Simulation summary

CrAl2Y6N3 [C2/m]
functional: r2SCAN meta-GGA
remark: not the ground state
net spin moment: 0.4 μB/atom